First-principles data

At the scalar-relativistic MP2 level, a two-atom system of uncharged O and Te in free space (lowest-lying state found, measured from the free-atom dissociation limit) (remark: not checked against measurements) shows an interaction energy (0.2 Å apart) of 7706.0 eV, an interaction energy (0.25 Å apart) of 4750.8 eV, an interaction energy (0.3 Å apart) of 3125.4 eV, an interaction energy (0.35 Å apart) of 2177.2 eV, an interaction energy (0.4 Å apart) of 1573.5 eV and an interaction energy (0.45 Å apart) of 1151.2 eV.
At the scalar-relativistic PBE0 level, a two-atom system of uncharged Ni and Re in free space (lowest-lying state found, measured from the free-atom dissociation limit) (remark: not checked against measurements) shows an interaction energy (0.8 Å apart) of 404.6 eV and an interaction energy (0.9 Å apart) of 234.4 eV.